First-principles data

| Crystal | Symmetry | Method | Lowest zone-center optical phonon frequency (negative if imaginary) [cm^-1] |
|---|---|---|---|
| monoclinic InAlO3 | C2/m | MACE-MPA-0 (machine-learned potential) | -29.69 |